{"formula": "Be atom inserted into amorphous Ru₇₂B₂₈", "case": "relaxed from the largest voids, mean over sites", "xc": "RPBE on r2SCAN geometries", "remark": "the same calculation in r2SCAN missed its lab check; a learned potential made the glass; single hops understate the barrier to diffusion", "minimum migration energy for one hop [eV]": 1.16}
{"formula": "Nb atom inserted into amorphous Pd₈₀Si₂₀", "case": "relaxed from the largest voids, mean over sites", "xc": "r2SCAN", "remark": "this method missed its lab check; a learned potential made the glass; other atoms move most in some hops; single hops understate the barrier to diffusion", "minimum migration energy for one hop [eV]": 0.95}
{"formula": "Ge atom inserted into amorphous Ti₄₇N₃₃O₂₀", "case": "relaxed from the largest voids, mean over sites", "xc": "RPBE on r2SCAN geometries", "remark": "the same calculation in r2SCAN missed its lab check; a learned potential made the glass; other atoms move most in some hops; single hops understate the barrier to diffusion", "minimum migration energy for one hop [eV]": 1.16, "transition-state solution energy for the easiest hop, relative to bulk germanium [eV]": 2.96}
{"formula": "Re atom inserted into amorphous Ni₅₀Zr₅₀", "case": "relaxed from the largest voids, mean over sites", "xc": "RPBE on r2SCAN geometries", "remark": "the same calculation in r2SCAN missed its lab check; a learned potential made the glass; some hops end in hardly any well; other atoms move most in some hops; single hops understate the barrier to diffusion", "minimum migration energy for one hop [eV]": 0.93}
{"formula": "Ga atom inserted into amorphous TiN", "case": "relaxed from the largest voids, mean over sites", "xc": "RPBE on r2SCAN geometries", "remark": "the same calculation in r2SCAN missed its lab check; a learned potential made the glass; a lower path may be missing; other atoms move most in some hops; the glass settled further at some sites; single hops understate the barrier to diffusion", "minimum migration energy for one hop [eV]": 1.47}
{"formula": "Sb atom inserted into amorphous Ta₂N", "case": "relaxed from the largest voids, mean over sites", "xc": "RPBE on r2SCAN geometries", "remark": "the same calculation in r2SCAN missed its lab check; a learned potential made the glass; other atoms move most in some hops; some hops don't start from their lowest state; single hops understate the barrier to diffusion", "minimum migration energy for one hop [eV]": 1.96}
{"formula": "Si atom inserted into amorphous Ru₄₆W₂₈N₂₆", "case": "relaxed from the largest voids, mean over sites", "xc": "PBEsol on r2SCAN geometries", "remark": "the same calculation in r2SCAN missed its lab check; a learned potential made the glass; the glass settled further at some sites; single hops understate the barrier to diffusion", "minimum migration energy for one hop [eV]": 1.40, "transition-state solution energy for the easiest hop, relative to bulk silicon [eV]": 0.66}
{"formula": "an extra Sn atom in amorphous Ta39Al14N47", "case": "relaxed from the largest voids, mean over sites", "xc": "PBEsol on r2SCAN geometries", "remark": "the same calculation in r2SCAN missed its lab check; a learned potential made the glass; single hops understate the barrier to diffusion", "minimum migration energy for one hop [eV]": 2.02, "transition-state solution energy for the easiest hop, relative to bulk tin [eV]": 4.25}
{"formula": "Ta atom inserted into amorphous Pd₈₀Si₂₀", "case": "relaxed from the largest voids, mean over sites", "xc": "RPBE on r2SCAN geometries", "remark": "the same calculation in r2SCAN missed its lab check; a learned potential made the glass; other atoms move most in some hops; single hops understate the barrier to diffusion", "minimum migration energy for one hop [eV]": 0.87}
{"formula": "Sb atom inserted into amorphous Ti₃₈B₂₅N₃₇", "case": "relaxed from the largest voids, mean over sites", "xc": "r2SCAN", "remark": "this method missed its lab check; a learned potential made the glass; some hops don't start from their lowest state; single hops understate the barrier to diffusion", "minimum migration energy for one hop [eV]": 1.65, "transition-state solution energy for the easiest hop, relative to bulk antimony [eV]": 3.99}
{"formula": "In atom inserted into amorphous Zr₄₁Si₁₁N₄₈", "case": "relaxed from the largest voids, mean over sites", "xc": "r2SCAN", "remark": "this method missed its lab check; a learned potential made the glass; the glass settled further at some sites; other atoms move most in some hops; single hops understate the barrier to diffusion", "minimum migration energy for one hop [eV]": 0.96, "transition-state solution energy for the easiest hop, relative to bulk indium [eV]": 2.42}
{"formula": "Zn atom inserted into amorphous TiB₂", "case": "relaxed from the largest voids, mean over sites", "xc": "PBEsol on r2SCAN geometries", "remark": "the same calculation in r2SCAN missed its lab check; a learned potential made the glass; the glass settled further at some sites; single hops understate the barrier to diffusion", "minimum migration energy for one hop [eV]": 1.90}
{"formula": "La atom inserted into amorphous Ti₃₈B₂₅N₃₇", "case": "relaxed from the largest voids, mean over sites", "xc": "RPBE on r2SCAN geometries", "remark": "the same calculation in r2SCAN missed its lab check; a learned potential made the glass; other atoms move most in some hops; single hops understate the barrier to diffusion", "minimum migration energy for one hop [eV]": 1.92, "transition-state solution energy for the easiest hop, relative to bulk lanthanum [eV]": 1.93}
{"formula": "V atom inserted into amorphous NbN", "case": "relaxed from the largest voids, mean over sites", "xc": "RPBE on r2SCAN geometries", "remark": "the same calculation in r2SCAN missed its lab check; a learned potential made the glass; the electronic state varies in some hops; the glass settled further at some sites; other atoms move most in some hops; some hops don't start from their lowest state; single hops understate the barrier to diffusion", "minimum migration energy for one hop [eV]": 1.55, "transition-state solution energy for the easiest hop, relative to bulk vanadium [eV]": 1.26}
{"formula": "an extra Y atom in amorphous TiN", "case": "relaxed from the largest voids, mean over sites", "xc": "RPBE on r2SCAN geometries", "remark": "the same calculation in r2SCAN missed its lab check; a learned potential made the glass; single hops understate the barrier to diffusion", "minimum migration energy for one hop [eV]": 1.95}